Simulation summary

Compound, System, Theory, Remark, Binding energy E_b of the carbon 1s level with respect to the vacuum level of the surface without adsorbates (calibrated to one measured line) [eV]
(0001)-oriented α-Al2O3 with its surface hydroxylated to 15.3 bridging OH per nm², "C atom (in C10H14IrO4; bonded to 3 H and C; C-C 1.52 Å; one of 2 alike) of the adsorbed product of the step O-H* + Ir(acac)3 → O-Ir(acac)2* + Hacac, adsorbed at an areal density of 0.73/nm²", r2SCAN ΔSCF on r2SCAN+rVV10 geometries, "its lab check passed, but had no case like this; the product may have lower forms", 289.01